Computed values

Crystal, Space group, Case, Method, Remark, Electron band mass [mₑ], experiment
wurtzite CdS, -, P = 4.5 GPa, PBE+D3, -, 0.14, "CdS (hexagonal, P63mc) at ambient pressure: electron mass = 0.21 m_e"
cubic diamond (C), -, (001) in-plane biaxial strain of +2%, GLLB-SC, -, 0.39, "unstrained C (diamond, Fd-3m): electron mass = 0.386 m_e (single crystal, conductivity, time-resolved cyclotron resonance)"
YSc2GaN4, Cmmm, -, DFT-LDA, -, 0.21, -
B2PSb, P-4m2, P = 4 GPa, GGA-PBEsol, -, 0.30, -
antifluorite Na2O, -, "-3% strain along the [001] axis, no transverse cell relaxation", optB88-vdW, -, 0.34, -
calcite-type ScBO3, R-3c, -, GLLB-SC, -, 1.53, -
Na2Se, Fm-3m, using the Na2S cell parameters, mBJ, -, 0.36, -
Sc3AlN4, I4/mmm, +1% biaxial strain in the (001) plane, DFT-LDA, doubtful: the gap is so narrow that the bands may be inverted, 0.20, -
zinc-blende BP, -, (110) in-plane biaxial strain of +0.75%, GGA-PBEsol, doubtful, 0.31, "unstrained BP (zincblende, F-43m): electron mass = 0.67 m_e (300 K)"
In2GaP3, I-4m2, using the In2AlP3 cell parameters, GGA-PBEsol, -, 0.07, -
TiSiC2, P-4m2, -, DFT-LDA, doubtful: the gap is so narrow that the bands may be inverted, 0.49, -
B2NP, P-4m2, -0.5% biaxial strain in the (001) plane, GGA-PBEsol, doubtful, 0.31, -
rhombohedral Al4C3, -, -, r²SCAN, -, 0.35, -
Cs2GeCl6, Fm-3m, -, DFT-LDA, -, 0.58, -
CaWO4, I41/amd, -, r²SCAN, -, 1.16, -
KAsS2, R-3m, -, r²SCAN+rVV10, -, 0.24, -
zinc-blende BN, -, (001) in-plane biaxial strain of +1%, RPBE, -, 0.40, -
omeiite (OsAs2), -, -, GGA-PBE, -, 0.30, -
ordered Si0.5Ge0.5, P-6m2, -, DFT-LDA, -, 0.38, -
PbFCl-type CaFCl, -, -, optB88-vdW, -, 0.81, -
PtS, P42/mmc, uniaxial strain ε = -0.75% along [001], DFT-LDA, -, 1.09, -
cubic K3Bi, -, -, DFT-LDA, -, 0.07, -
delafossite CuRhO2, R-3m, -, rSCAN, -, 0.56, -
Li2ZrN2, P-3m1, -, r²SCAN, -, 0.77, -
GaAl3N4, I-42m, -3% biaxial strain in the (100) plane, GGA-PBEsol, doubtful, 0.38, -
tetragonal LiInO2, -, +2% biaxial (001) strain at constant perpendicular cell length, GGA-PBE, -, 0.29, -
c-BAs, -, uniaxial strain ε = +4.5% along [111], GFN1-xTB (tight binding), -, 0.37, -
TlYS2, R-3m, -, GGA-PBEsol, -, 1.04, -
zinc-blende InP, F-43m, -, rev-vdW-DF2, -, 0.03, electron mass = 0.078 m_e (Γ valley)
HfGeN2, R3m, -, GGA-PBEsol, -, 0.54, -
GaBP2, P-4m2, -, GLLB-SC, -, 0.26, -
B1 BaO, -, -, DFT-LDA, -, 0.49, "BaO (phase not stated): electron mass = 0.59 m_e (600 K, Hall mobility)"